DFT results

When interstitial Ag in monoclinic HfO2 in P21/c (net spin 1 μB at charge +2 and 0 μB at charge +1) is calculated with DD-r2SCAN (remark: one vibration describes it poorly; the host also self-traps holes; such barriers missed their lab check, and real ones can be far lower), the classical h⁺ capture barrier (CCD curve crossing, q_initial = +1) is 0.10 eV and the Marcus barrier for valence-band hole capture by the +1 charge state is 0.03 eV. We ran HISS on a pair made of a C atom occupying a Si lattice site and an interstitial H atom in beta-Si₃N₄ (net spin 1 μB at charge -2 and 0 μB at charge -3, in a metastable form at charge -3) (remark: it has rearranged away from the named sites; one charge is never the lowest (negative U); such barriers missed their lab check, and real ones can be far lower) and found that its classical electron capture barrier at charge -2 from the configuration coordinate diagram is 0.02 eV, its Marcus electron-capture barrier, q = -2 is 0.02 eV and its Marcus barrier for valence-band hole capture by the -3 charge state is 1.08 eV.